AlN in P63mc, ordered alloy with Be on 1 of 8 Al sites, wurtzite structure, neutral Al7BeN8 cell of symmetry P3m1, in shear on (10-10) along [-12-10], other stresses relaxed | r²SCAN | Be-N bond length (most elongated bond of this type) under a shear strain of 0%: 1.815 Å | Be-N bond length (most elongated bond of this type) under a shear strain of 1.4%: 1.819 Å | Be-N bond length (most elongated bond of this type) under a shear strain of 3.5%: 1.837 Å | Be-N bond length (most elongated bond of this type) under a shear strain of 7%: 1.865 Å | Be-N bond length (most elongated bond of this type) under a shear strain of 10.5%: 1.898 Å | Be-N bond length (most elongated bond of this type) under a shear strain of 14%: 1.945 Å